Simulation summary

[r2SCAN] Ta3Mo3BP2 (space group P-62m): magnetic moment per atom = 0.0 μ_B/atom